Calculations on sinoite (Si2N2O) (P = 4 GPa) with HSE06@PBE yield a calculated Eg (direct) of 6.806 eV.